First-principles data

| formula | case | theory | remark | result |
|---|---|---|---|---|
| bare (110) face of tungsten | reaction HfCl4 → HfCl3* + Cl* at a full inhibitor layer of phenylphosphonic acid (bound by PhPO3H2 → PC6H6O3* + ½ H2; 2.0 per nm²), 10 Pa gas pressure, 1.48 nm² cell | transition-state theory on r²SCAN+rVV10 | not checked against measurements; the product can fall back, so it assumes a further step that takes 1 s; with estimated vibrations | log10 of the net turnover frequency in s⁻¹ at 150 °C, neglecting competing reactions -2.8; log10 of the net turnover frequency in s⁻¹ at 250 °C, neglecting competing reactions -2.6; log10 of the net turnover frequency in s⁻¹ at 350 °C, neglecting competing reactions -4.2 |
| uncovered cubic TaN(100) in a distorted form | reaction HfCpCl3 → C5H4Cl3Hf* + H* (by C-H scission, on the surface's metal atoms; HfCpCl3 = trichloro(cyclopentadienyl)hafnium), 10 Pa gas pressure, 1.54 nm² cell | transition-state theory on rev-vdW-DF2//r²SCAN+rVV10 | this method missed its lab check on sticking probabilities; a structure isn't fully relaxed; its electronic state is in doubt; the ideal slab's distortion is peculiar to this cell; with estimated vibrations | log10 of the net turnover frequency in s⁻¹ at 150 °C, neglecting competing reactions 1.2; log10 of the net turnover frequency in s⁻¹ at 250 °C, neglecting competing reactions 3.3; log10 of the net turnover frequency in s⁻¹ at 350 °C, neglecting competing reactions 4.0; log10 of the net turnover frequency in s⁻¹ at 450 °C, neglecting competing reactions 4.0 |
| β-Si$_{3}$N$_{4}$(0001) terminated with 6.0 Cl/nm² and 6.0 NH/nm² | reaction N-H* + RuO4 → N-RuO3(OH)*, 10 Pa gas pressure, 1.50 nm² cell | transition-state theory on rev-vdW-DF2//r²SCAN+rVV10 | this method missed its lab check on sticking probabilities; the product can fall back, so it assumes a further step that takes 1 s; with estimated vibrations | log10 of the net turnover frequency in s⁻¹ at 150 °C, neglecting competing reactions -45.1; log10 of the net turnover frequency in s⁻¹ at 250 °C, neglecting competing reactions -38.8; log10 of the net turnover frequency in s⁻¹ at 350 °C, neglecting competing reactions -34.4; log10 of the net turnover frequency in s⁻¹ at 450 °C, neglecting competing reactions -31.3 |
| bare Rh(111) | reaction [C4H9S]* + HfCl4 → Cl* + [C4H9S]HfCl3 at a full inhibitor layer of butanethiol (bound by BuSH → C4H9S* + ½ H2; 7.0 per nm²), less one molecule per cell,, 0.99 nm² cell, gas at 10 Pa | transition-state theory on optB88-vdW//r²SCAN+rVV10 | not checked against measurements; a higher saddle may lie on the way; from a constrained structure, not a true saddle; its electronic state is in doubt; r2SCAN+rVV10's magnetism here may be an artefact; the reference layer relaxed to a lower form; the separated products may be too high; with estimated vibrations | log10 of the net turnover frequency in s⁻¹ at 150 °C, neglecting competing reactions -31.8; log10 of the net turnover frequency in s⁻¹ at 250 °C, neglecting competing reactions -25.9; log10 of the net turnover frequency in s⁻¹ at 350 °C, neglecting competing reactions -21.8 |
| bare (111) face of copper | reaction [C2H3O2]* + Hf(OiPr)4 → OiPr* + [C2H3O2]Hf(OiPr)3* (Hf(OiPr)4 = tetraisopropoxohafnium) at a full inhibitor layer of acetic acid (bound by AcOH → C2H3O2* + ½ H2; 6.7 per nm²), less one molecule per cell,, 10 Pa gas pressure, 1.48 nm² cell | transition-state theory on rev-vdW-DF2//r²SCAN+rVV10 | not checked against measurements; an unconfirmed saddle; the product can fall back, so it assumes a further step that takes 1 s; with estimated vibrations | log10 of the net turnover frequency in s⁻¹ at 150 °C, neglecting competing reactions -9.5; log10 of the net turnover frequency in s⁻¹ at 250 °C, neglecting competing reactions -10.7; log10 of the net turnover frequency in s⁻¹ at 350 °C, neglecting competing reactions -11.5 |
| disordered RuO2 layer on Ru(0001), with 3.8 OH per nm² (a model of ruthenium's native oxide) | reaction Ru(tmm)(CO)3 → Ru(tmm)(CO)2* + CO (Ru(tmm)(CO)3 = tricarbonyl(trimethylenemethane)ruthenium) at a full inhibitor layer of pyridine (bound by pyridine → pyridine*; 1.9 per nm²), 1.57 nm² cell, gas at 10 Pa | transition-state theory on r²SCAN+rVV10 | not checked against measurements; from a constrained structure, not a true saddle; one patch of a glass that a learned potential made; the reference layer relaxed to a lower form; the true top may be higher; with estimated vibrations | log10 of the net turnover frequency in s⁻¹ at 150 °C, neglecting competing reactions -6.4; log10 of the net turnover frequency in s⁻¹ at 250 °C, neglecting competing reactions -5.3; log10 of the net turnover frequency in s⁻¹ at 350 °C, neglecting competing reactions -4.6 |
| amorphous Al2O3 with 7.2 F per nm² | reaction Ru(dmbd)(CO)3 → Ru(dmbd)(CO)2* + CO (Ru(dmbd)(CO)3 = tricarbonyl(2,3-dimethylbutadiene)ruthenium), 1.11 nm² cell, gas at 10 Pa | transition-state theory on HSE06-D3(BJ)//r²SCAN+rVV10 | r2SCAN+rVV10 missed its lab check on sticking probabilities; one patch of a glass that a learned potential made; the slab has a lower form | log10 of the net turnover frequency in s⁻¹ at 150 °C, neglecting competing reactions -5.8; log10 of the net turnover frequency in s⁻¹ at 250 °C, neglecting competing reactions -4.9; log10 of the net turnover frequency in s⁻¹ at 350 °C, neglecting competing reactions -4.2; log10 of the net turnover frequency in s⁻¹ at 450 °C, neglecting competing reactions -3.7 |
| Ge(100)-(2×1) with two H per dimer, one on each dimer atom | reaction MoCl5 → MoCl4* + Cl*, 10 Pa gas pressure, 1.28 nm² cell | transition-state theory on HSE06-D3(BJ)//r²SCAN+rVV10 | r2SCAN+rVV10 missed its lab check on sticking probabilities; a lower path may exist; an electron probably moves on adsorption; its electronic state is in doubt; the product can fall back, so it assumes a further step that takes 1 s; with estimated vibrations | log10 of the net turnover frequency in s⁻¹ at 150 °C, neglecting competing reactions 1.6; log10 of the net turnover frequency in s⁻¹ at 250 °C, neglecting competing reactions 0.9; log10 of the net turnover frequency in s⁻¹ at 350 °C, neglecting competing reactions -1.1; log10 of the net turnover frequency in s⁻¹ at 450 °C, neglecting competing reactions -2.7 |
| amorphous HfO$_{2}$ with 6.7×10¹⁴ OH/cm² | reaction HfCl4 → HfCl3* + Cl* at a full inhibitor layer of dichlorodimethylsilane (bound by SiMe2Cl2 + H* → SiC2H6Cl* + HCl; 3.3 per nm²), 10 Pa gas pressure, 1.19 nm² cell | transition-state theory on rev-vdW-DF2//r²SCAN+rVV10 | not checked against measurements; an unconfirmed saddle; one patch of a glass that a learned potential made; the product can fall back, so it assumes a further step that takes 1 s; with estimated vibrations | log10 of the net turnover frequency in s⁻¹ at 150 °C, neglecting competing reactions -28.6; log10 of the net turnover frequency in s⁻¹ at 250 °C, neglecting competing reactions -25.8; log10 of the net turnover frequency in s⁻¹ at 350 °C, neglecting competing reactions -23.8 |
| bare TiN(100) | reaction [C8H18O3P]* + Mo(CO)6 → [C8H18O3P]Mo(CO)5* + CO at a full inhibitor layer of octylphosphonic acid (bound by OctPO3H2 → PC8H18O3* + ½ H2; 5.0 per nm²), less one molecule per cell,, 1.78 nm² cell, gas at 10 Pa | transition-state theory on optB88-vdW//r²SCAN+rVV10 | not checked against measurements; from a constrained structure, not a true saddle; the final products' energy is unknown; with estimated vibrations | log10 of the net turnover frequency in s⁻¹ at 150 °C, neglecting competing reactions -38.0; log10 of the net turnover frequency in s⁻¹ at 250 °C, neglecting competing reactions -31.1; log10 of the net turnover frequency in s⁻¹ at 350 °C, neglecting competing reactions -26.4 |
| amorphous SiO$_{2}$ with 4.1×10¹⁴ OH/cm² | reaction [C6H6O3P]* + Ru(tmm)(CO)3 → [C6H6O3P]Ru(tmm)(CO)2* + CO (Ru(tmm)(CO)3 = tricarbonyl(trimethylenemethane)ruthenium) at a full inhibitor layer of phenylphosphonic acid (bound by PhPO3H2 + OH* → PC6H6O3* + H2O; 3.4 per nm²), less one molecule per cell,, 10 Pa gas pressure, 1.45 nm² cell | transition-state theory on optB88-vdW//r²SCAN+rVV10 | not checked against measurements; an unconfirmed saddle; one patch of a glass that a learned potential made; the slab has a lower form; with estimated vibrations | log10 of the net turnover frequency in s⁻¹ at 150 °C, neglecting competing reactions -8.4; log10 of the net turnover frequency in s⁻¹ at 250 °C, neglecting competing reactions -6.9; log10 of the net turnover frequency in s⁻¹ at 350 °C, neglecting competing reactions -5.8 |
| bare (110) face of molybdenum | reaction MoO2Cl2 → MoO2Cl* + Cl* at a full inhibitor layer of iodoethane (bound by EtI → C2H5* + I*; 2.6 per nm²), less one molecule per cell,, 10 Pa gas pressure, 1.54 nm² cell | transition-state theory on optB88-vdW//r²SCAN+rVV10 | not checked against measurements; an upper limit; its electronic state is in doubt; the inhibitors move aside, over an unknown barrier; with estimated vibrations | log10 of the net turnover frequency in s⁻¹ at 250 °C, neglecting competing reactions 4.2; log10 of the net turnover frequency in s⁻¹ at 400 °C, neglecting competing reactions 4.2; log10 of the net turnover frequency in s⁻¹ at 550 °C, neglecting competing reactions 4.1 |